Calculations on substitutional Ag on the Si site in 4H-silicon carbide (4H polytype, charge 0, spin 3/2, on the hexagonal site of Si, about C3v symmetry, nucleus: C with 4 Si at 1.88 Å, 4.77 Å from the atom with the most spin, mean of 6 alike) with r2SCAN on HSE06 geometries (remark: in a test radical the isotropic part was over 25% off the all-electron value) yield an isotropic ¹³C hyperfine coupling constant of 4.97 MHz and a dipolar part of the ¹³C hyperfine interaction, (A∥ − A_iso)/2 of 1.28 MHz. With HSE06//r2SCAN+rVV10, we obtain for hydroxylated α-Al2O3(1-102), with 4.1 terminal OH and 4.1 bridging OH per nm², after adsorbing 6.6 HCl per nm² (in-plane supercell area: 1.22 nm2) (remark: a rebuilt layer, which a real surface needn't reach; the starting surface has a lower form) an Ev of the slab's upper half relative to E_vac of -8.64 eV and a LUMO level of the upper half of the slab relative to vacuum of -2.09 eV. Calculations on K on Ta's site in amorphous Ta75Si25 (mean over sites) with PBEsol on r2SCAN geometries (remark: not checked against measurements; a learned potential made the glass) yield an E_f of the substitutional defect relative to bulk K and bulk Ta of 5.80 eV. Calculations on a surface O atom (bonded to Cu, and to C of the adsorbate; 1.3 Å above the adsorbate-free surface's top heavy atom) beside reacted 1,3-dimethylimidazol-2-ylidene (turned into C5H8N2O (with O from the slab, with no bond to the surface)) on bare Cu2O(111) (coverage 0.81 per nm²) with HSE06 ΔSCF on r2SCAN+rVV10 geometries (remark: its lab check passed, but had no case like this; another termination may be more stable; the surface is metastable, as it has a lower form; includes a rearrangement of the slab; other products may be lower) yield a binding energy Eb of the oxygen 1s level with respect to the vacuum level of the surface without adsorbates (calibrated to one measured line) of 537.36 eV and an oxygen 1s core-electron binding energy shift (ΔCEBE) from the same level in the substrate of 1.69 eV. Calculations on a shorted capacitor of polar (Pca21) Hf0.5Zr0.5O2 (001) between ZrN(001) electrodes (8 cation planes thick, ordered alloy, rock-salt ZrN strained to fit the film, abrupt single-domain model, polarization counted from cubic fluorite, at the interface that the polarization points toward) with r2SCAN+rVV10 (remark: not checked against measurements) yield an interplanar distance from the film's interfacial cation layer to the nearest electrode plane of 2.54 Å, an interface-plane rumpling on the electrode side of 0.40 Å, an electrode Bader charge (half nearest the interface) of -0.03 e/nm², an avg. Bader charge, outermost film O of -1.37 e and a signed distance from the film's outermost cation plane to its outermost oxygen atom (outward positive) of 0.53 Å. Calculations on the reaction Hf(N(CH3)2)4(NH2)* → Hf(N(CH3)2)3(NH2)* + N(CH3)2* on Hf/N-terminated HfN(100) with RPBE//rev-vdW-DF2 yield an activation energy (Ea) relative to the adsorbed reactant state of 0.55 eV. Calculations on an In atom (bonded to 7 O; to 6 O without the defect; 2.86 Å from the defect) at interstitial H (charge -1; as a hydroxyl; nearest metals Ga at 2.4 Å, In at 2.5 Å, In at 2.7 Å, In at 2.7 Å and In at 2.8 Å) in a-InGaO (In:Ga = 2:1) with LAK on r2SCAN geometries (remark: such values missed their lab check, which had only other elements; a learned potential made the glass; metals trap two of the electrons, and in HSE06 such forms are almost never as stable as charge +1) yield a ¹¹⁵In C_Q of 258 MHz. With LAK on r2SCAN geometries, we obtain for a Zn atom (neighbours O at 1.83, 1.88 and 1.89 Å; nearest metal Zn at 2.99 Å; 2.62 Å from the defect) at an O vacancy (charge +2; the missing O was bonded to 4 Zn; nearest metals Zn at 2.1 Å, Zn at 2.6 Å, Zn at 2.8 Å, Zn at 2.9 Å and Ga at 3.5 Å) in amorphous In-Ga-Zn oxide (In:Ga:Zn = 1:3:6) (remark: such values missed their lab check; a learned potential made the glass) a QCC C_Q for Zn-67 of 59.2 MHz and a ηQ of 0.15. With HSE06, we obtain for a Ga vacancy near the Al2O3/In0.5Ga0.5As(110) interface (5.0 Å into the In0.5Ga0.5As from interface 1, the upper (110) face of In0.5Ga0.5As against Al2O3, site bonded to 4 As) (remark: one site in one model; one charge is only metastable; the defect moves or rebonds away from this site; not converged with the cell's size; this method missed its lab check) a defect level (0/-1) above EV of a-Al2O3 of 4.71 eV and a trap depth below the conduction band of amorphous Al2O3, 0/-1 transition of 0.73 eV. With r2SCAN on r2SCAN+rVV10 geometries, we obtain for 2H-WS2 (space group P63/mmc) with Fe replacing 4.17% of the W atoms (7.7×10²⁰ cm⁻³) (bulk layered crystal, ordered array of neutral dopants, lattice fixed at undoped r2SCAN+rVV10, site symmetry -6m2, no SOC) (remark: not checked against measurements; another form is close in energy, and other methods may prefer it; the valence band edge is ill-defined) a calculated average energy of the next-to-lowest majority-spin dopant-induced band in the gap, from the valence band edge of 0.59 eV, a calculated lower edge of the second-lowest majority-spin in-gap impurity band relative to the valence band maximum of 0.47 eV, a calculated upper edge of the second-lowest majority-spin in-gap impurity band relative to the VBM of 0.64 eV, an occupancy of the second-lowest majority-spin band of impurity states in the forbidden gap of 0.0 %, a Fe-projected weight of the second-lowest majority-spin impurity band within the bandgap of 8 % and a 2nd-lowest majority-spin in-gap IB weight on Fe's neighbors of 13 %. Calculations on an O atom (bonded to 3 In and 1 Ga; 3.39 Å from the defect) at an O vacancy (charge 0; the missing O was bonded to 1 In and 2 Ga; nearest metals In at 1.6 Å, Ga at 1.7 Å, Ga at 2.2 Å, Zn at 3.4 Å and Zn at 3.5 Å) in amorphous multicomponent oxide with In, Ga and Zn cations in a mole ratio of 2:1:1 with r2SCAN (remark: such values missed their lab check; a learned potential made the glass) yield a ¹⁷O quadrupolar coupling constant C_Q of 3.77 MHz and a ηQ of 0.88. With PBEsol on HSE06 geometries, we obtain for a substitutional Mn atom in diamond-cubic germanium (at the measured lattice, charge -2, spin 5/2, about Td symmetry, nucleus: Ge with 4 Ge at 2.43 to 2.46 Å, 3.99 Å from the atom with the most spin, mean of 12 alike) an atomic spin population (Voronoi partitioning) of 0.020 electrons. With transition-state theory on PBEsol, we obtain for Al/Hf(0001) (single adatom, B step, triangular microfacet) (remark: the same calculation in r2SCAN+rVV10 missed its lab check on barriers; the prefactor is assumed, and may be tenfold off) a single-path rate of adatom descent at the step via atomic exchange at 25 °C of 1.2e+10 s⁻¹, a single-path rate of adatom descent at the step via atomic exchange at 100 °C of 4e+10 s⁻¹ and a single-path rate of adatom descent at the step via atomic exchange at 250 °C of 1.6e+11 s⁻¹. With PBEsol on HSE06 geometries, we obtain for a complex of substitutional Fe on the Ga site and substitutional F on the N site in wurtzite gallium nitride [P63mc, No. 186] (charge +2, spin 5/2, about Cs symmetry, nucleus: Ga with 4 N at 1.93 to 1.96 Å, 3.2 Å from the atom with the most spin, mean of 2 alike, the lower in isotropic coupling's size of 2 such) (remark: the isotropic part lacks core polarization) an A_iso(⁶⁹Ga) of 10.8 MHz and a dipolar hyperfine coupling T(⁶⁹Ga) (A∥ = A_iso + 2T) of 1.65 MHz. Calculations on a complex of substitutional Sc on the Zr site and substitutional Al on the Zr site in m-zirconia (charge -1, spin 1/2, about C1 symmetry, nucleus: Zr with 7 O at 2.06 to 2.31 Å, 4.01 Å from the atom with the most spin) with DD-PBE0 on HSE06 geometries (remark: this charge is never the stable one; the isotropic part lacks core polarization) yield a ⁹¹Zr dipolar hyperfine term T (A∥ = a_iso + 2T) of -0.18 MHz. Calculations on an O atom (bonded to 1 Ga and 2 Zn; 2.75 Å from the defect) at an O vacancy holding one H (charge -1; as H on metal; the missing O was bonded to 4 Zn; nearest metals Zn at 1.6 Å, Zn at 1.8 Å, Zn at 2.1 Å, Zn at 2.3 Å and Zn at 3.1 Å) in amorphous Ga-Zn oxide (Ga:Zn = 1:5) with r2SCAN (remark: not checked against measurements; a learned potential made the glass; it may ionize in a larger cell; metals trap two of the electrons, and in HSE06 such forms are almost never as stable as charge +1; without the cell's charged background, about 0.2 eV higher per unit of positive charge; with the core hole its sign may differ) yield an initial-state O 1s core-level binding energy shift relative to the O average in the defect-free film of -0.18 eV and an initial-state O 1s core-level binding energy shift relative to the same atom in the defect-free structure of 0.07 eV. Calculations on the etch step *SnCl2 + HCl(g) → *SnCl2-Cl + H (on 1 O) (HCl splitting its H-Cl bond; once the site has reacted with 2 HCl) on bare rutile SnO2(110) (1.29 nm² cell) with r2SCAN+rVV10 (remark: sensitive to the slab's thickness) yield a ΔE_ZPE of adsorption into the pre-reaction state of 0.04 eV. With RPBE//rev-vdW-DF2, we obtain for H* on Si-terminated IrSi(011), axes b < a < c, pre-covered by 2.5 CH2CHCH2*/nm² (periodic surface cell of 1.57 square nanometres) (remark: the same calculation in rev-vdW-DF2 missed its lab check on clean surfaces) a formation energy w.r.t. H2 gas of -0.46 eV and an adsorption energy penalty vs. the clean surface (positive = weaker binding) of -0.23 eV. With rev-vdW-DF2, we obtain for SiF3 adsorbed on the Ru/Si-terminated (110) facet of RuSi with CsCl-type structure at an Si precoverage of 14.4 per nm² (periodic surface cell of 0.97 square nanometres) a net charge of the adsorbed species by Bader analysis of -0.36 e, an adsorption-induced work function change of 0.81 eV and a top harmonic vibrational frequency of the adsorbed species of 892 cm-1. Calculations on dissolved Mo in Ta4N5 [I4/m] (rich limits set by the pure elements or spontaneous vacancies, ignoring other compounds) with optB86b-vdW on r2SCAN geometries (remark: not checked against measurements) yield an equilibrium activation energy for diffusion by the interstitial mechanism, relative to its most stable site (Ta-rich limit) of 5.10 eV and an equilibrium activation energy for diffusion by the interstitial mechanism, relative to its most stable site (N-rich limit) of 7.65 eV. With optB88-vdW on rev-vdW-DF2 geometries, we obtain for an ordered monolayer of the thiol C11H25NS (R-SH → RS* + ½ H2, R = 11-aminoundecyl) on clean Cu(100) (areal density 5.26 nm⁻², 2-molecule supercell) (remark: not checked against measurements; noisy by about 0.05 eV) a work function of the unfunctionalized surface of 4.85 eV. With r2SCAN, we obtain for a Ga atom (with a share of the trapped electrons; neighbours O at 1.85, 1.89 and 1.94 Å; nearest metal Ga at 2.42 Å; 1.59 Å from the defect) at an O vacancy holding one H (charge -1; as H on metal; the missing O was bonded to 2 Ga and 1 Zn; nearest metals Ga at 1.6 Å, Ga at 1.6 Å, Zn at 2.3 Å, Ga at 2.9 Å and Ga at 3.1 Å) in a-GaZnO (Ga:Zn = 5:1) (remark: a learned potential made the glass; metals trap two of the electrons) a number of s electrons gained within the atom's sphere on introducing the defect of 0.10. Calculations on the formation of Al(CH2)(CH3)Cl and OH from Al(CH3)2Cl and a free O atom via gas-phase abstraction with transition-state theory with Eckart tunneling on PBE0-D3(BJ)//ωB97X-D3(BJ) (remark: in ωB97M-V at 300 °C it's limited by collisions, so only an upper bound; overstated, as the saddle lies below the reactants; the pair may be trapped as a complex) yield a log10 k_HPL at 100 °C (k in cm³/molecule/s) of -9.2, a log10 k_HPL at 200 °C (k in cm³/molecule/s) of -9.2, a log10 k_HPL at 300 °C (k in cm³/molecule/s) of -9.1 and a log10 k_HPL at 400 °C (k in cm³/molecule/s) of -9.1. With HSE06, we obtain for a complex of substitutional Ga on the Zn site and substitutional Ag on the Zn site in wurtzite zinc oxide (charge +1, spin 1/2, about C1 symmetry, nucleus: Zn with 4 O at 1.96 to 1.99 Å, 3.07 Å from the atom with the most spin) a CQ(⁶⁷Zn) of -6.85 MHz, a quadrupolar asymmetry parameter ηQ of 0.82, an atomic spin population (Voronoi partitioning) of 0.004 electrons, a s-orbital spin population in the atom's PAW sphere of -0.001 electrons, an atomic p spin population ρp (PAW sphere) of -0.001 electrons and a d contribution to the site's PAW-sphere spin magnetisation of 0.005 electrons.